We ran HSE06 on Ta2Ru5Rh in Amm2 and found that its heat of formation is -0.36 eV per atom.
We ran PET-OMAD-S (machine-learned potential) on Cu2Nb in I4/mmm and found that its heat of formation is 0.06 eV per atom.
We ran r2SCAN on Co3NbC4 in Pm-3m and found that its heat of formation is 0.53 eV per atom.
We ran LDA on In2GaSb3 in Imm2 (remark: doubtful: it includes the strain energy of another functional's geometry) and found that its heat of formation is -0.10 eV per atom.
We ran r2SCAN+rVV10 on W3GeSi5 in Fmm2 (remark: doubtful: it includes the strain energy of another functional's geometry) and found that its heat of formation is -0.25 eV per atom.
We ran HSE06 on OsFe2ZrB2 in Cmmm (remark: doubtful: it includes the strain energy of another functional's geometry) and found that its heat of formation is -0.29 eV per atom.
When Zn2CdSTe2 in I-4m2 is calculated with PBEsol, the heat of formation is -0.46 eV per atom.
We ran HSE06 on Li2SiS3 in Cmc2_1 (remark: doubtful: it includes the strain energy of another functional's geometry) and found that its heat of formation is -1.15 eV per atom.
We ran HSE06 on Au4Ni4YLa5 in P-1 and found that its heat of formation is -0.62 eV per atom.
When Sn4Rh in P4/nbm is calculated with r2SCAN, the heat of formation is -0.19 eV per atom.
We ran GAM on Ga4In6As3P3Sb4 in C222 and found that its heat of formation is -0.09 eV per atom.
We ran HSE06 on Sc8C4N in R-3m and found that its heat of formation is -0.81 eV per atom.